{"compound": "monoclinic zirconia", "space_group": "P21/c, no. 14", "system": "Mg on the Zr site adjacent to N on the O site, defect charge 0, S = 1/2, O position (3 × Zr, d_avg = 2.09 Å), ~C1 point symmetry", "method": "PBEsol on HSE06 geometries", "total net spin on magnesium atoms [electrons]": 0.01, "total net spin on nitrogen atoms [electrons]": 0.63, "total net spin on oxygen atoms [electrons]": 0.34, "total net spin on zirconium atoms [electrons]": 0.02}